Calculated properties

tetragonal barium gold tin germanide Ba2Au3SnGe4 (P-4m2); r²SCAN; volume-normalized absorption cross section of a small nanosphere in water (400–700 nm): 16 μm²/μm³; volume-normalized absorption cross section of a small nanosphere in water (700–1350 nm): 5.9 μm²/μm³
rhombohedral intermetallic BaCa2LaAu4 (R-3m); r²SCAN; plasma energy ħω_p: 3.82 eV; RMS Fermi velocity: 5.28 ×10⁵ m/s; λ × ρ_0: 18.8 ×10⁻¹⁶ Ω m²; smallest principal plasma frequency: 2.77 eV; largest principal value of ω_p: 4.25 eV; ρλ along the most favorable axis: 15.4 ×10⁻¹⁶ Ω m²